DFT results

ωB97M-V//r2SCAN+rVV10 gives the reaction [C8H17O3P]H* + Hf(NMe2)4 → [C8H17O3P]Hf(NMe2)3* + HNMe2 (Hf(NMe2)4 = tetrakis(dimethylamido)hafnium) at a full inhibitor layer of octylphosphonic acid (bound by OctPO3H2 + OH* → PC8H18O3* + H2O; 4.1 per nm²) on amorphous SiO2 with 4.1 OH per nm² (1.45 nm² cell) (remark: not checked against measurements; one patch of a glass that a learned potential made; the slab has a lower form) a transition-state level, with the zero of energy at the separated reactants of 0.54 eV and an activation energy from the adsorbed state of 1.50 eV. optB88-vdW//r2SCAN+rVV10 predicts that the reaction RuCpEt(CO)2 → Ru(C5H5)(CO)2* + Et* (RuCpEt(CO)2 = dicarbonyl(cyclopentadienyl)(ethyl)ruthenium) at a full inhibitor layer of butanethiol (bound by BuSH → C4H9S* + ½ H2; 5.6 per nm²), less one molecule per cell, on bare TiN(100) (1.78 nm² cell) (remark: not checked against measurements; from a constrained structure, not a true saddle; its electronic state is in doubt; the inhibitors move aside, over an unknown barrier; the reference layer relaxed to a lower form) has an activation energy from the adsorbed state of 3.97 eV. transition-state theory on r2SCAN+rVV10 gives trimethylindium adsorbed on a full inhibitor layer of butanethiol (bound by BuSH + OH* → C4H9S* + H2O; 3.3 per nm²) on amorphous HfO2 with 6.7×10¹⁴ OH/cm² (A = 1.19 nm² per cell) (remark: not checked against measurements; one patch of a glass that a learned potential made; with estimated vibrations) an Arrhenius activation energy of molecular desorption at 250 °C of 0.94 eV, a log10 of the desorption prefactor of the molecularly adsorbed species in s⁻¹ at 250 °C of 19.0, a log10[k_des,mol (s⁻¹)] at 150 °C of 7.8, a log10[k_des,mol (s⁻¹)] at 250 °C of 10.0 and a log10[k_des,mol (s⁻¹)] at 350 °C of 11.4. r2SCAN+rVV10 gives the reaction Hf(NMe2)4 → C8H23HfN4* + H* (by C-H scission; Hf(NMe2)4 = tetrakis(dimethylamido)hafnium) at a full inhibitor layer of (diethylamino)trimethylsilane (bound by SiMe3(NEt2) → SiC7H18N* + ½ H2; 1.9 per nm²), less one molecule per cell, on Ru (0001), bare (A = 1.57 nm² per cell) (remark: an unconfirmed saddle) an interatomic distance between the reacting carbon and hydrogen atoms at the transition state of 1.52 Å, an interatomic distance between the reacting hydrogen and ruthenium atoms at the transition state of 1.65 Å and an interatomic distance between the reacting carbon and ruthenium atoms at the transition state of 2.29 Å. transition-state theory on r2SCAN+rVV10 predicts that the reaction [C4H11O3Si]H* + MoO2Cl2 → [C4H11O3Si]MoO2Cl* + HCl at a full inhibitor layer of butyltrihydroxysilane (bound by Si(nBu)(OH)3 → SiC4H11O3* + ½ H2; 5.2 per nm²) on Mo (110), bare (1.54 nm² supercell, gas pressure 10 Pa) (remark: not checked against measurements; from a constrained structure, not a true saddle; the adsorbed precursor is ionized, so this holds only at about one per cell; the reference layer relaxed to a lower form; the top may be a constrained point on the way into the layer; with estimated vibrations) has an activation energy for reaction out of the adsorbed state from the Arrhenius equation at 400 °C of 1.39 eV, a log10 of the attempt frequency for reaction from the adsorbed state in s⁻¹ at 400 °C of 11.8 and a log10 k_fwd (k_fwd in s⁻¹, adsorbed reactant) at 400 °C of 1.4. transition-state theory on optB88-vdW//r2SCAN+rVV10 gives the reaction O-H* + Ru(EtCp)2 → O-Ru(EtCp)* + EtCpH (Ru(EtCp)2 = bis(ethylcyclopentadienyl)ruthenium) at a full inhibitor layer of pyridine (bound by pyridine → C5H4N* + H*; 2.0 per nm²), less one molecule per cell, on amorphous MoO3 with 4.1 OH/nm² (model of the native oxide on Mo) (1.46 nm² supercell, gas pressure 10 Pa) (remark: not checked against measurements; a structure isn't fully relaxed; from a constrained structure, not a true saddle; one patch of a glass that a learned potential made; with estimated vibrations) an activation energy for reaction out of the adsorbed state from the Arrhenius equation at 250 °C of 0.99 eV, a log10 k_fwd (k_fwd in s⁻¹, adsorbed reactant) at 250 °C of 3.7, a log10 k_r (reverse reaction, k_r in s⁻¹) at 250 °C of 11.6 and a log10 of the fraction of impinging molecules that react at 250 °C of -7.8. rev-vdW-DF2//r2SCAN+rVV10 gives the reaction O-H* + GaCl3 → O-GaCl2* + HCl at a full inhibitor layer of aniline (bound by aniline + OH* → C6H6N* + H2O; 4.5 per nm²), less one molecule per cell, on amorphous Al2O3 with 7.2×10¹⁴ OH/cm² (A = 1.11 nm² per cell) (remark: not checked against measurements; one patch of a glass that a learned potential made; the slab has a lower form) a transition-state level, with the zero of energy at the separated reactants of -0.13 eV, an activation energy from the adsorbed state of 0.89 eV, a TS energy on the inhibited surface relative to that on the uninhibited surface, each at its best site of 0.53 eV, a final-state energy with products adsorbed, relative to reactants at infinite separation of -0.53 eV and a reaction energy between isolated reactants and isolated products of -0.11 eV. transition-state theory on optB88-vdW//r2SCAN+rVV10 predicts that the reaction [C6H6N]* + Si(NCO)4 → NCO* + [C6H6N]Si(NCO)3 at a full inhibitor layer of aniline (bound by aniline → C6H6N* + ½ H2; 5.4 per nm²), less one molecule per cell, on Cu (111), bare (1.48 nm² supercell, gas pressure 10 Pa) (remark: not checked against measurements; with estimated vibrations) has a log10[k_des(product) (s⁻¹)] at 250 °C of 11.8.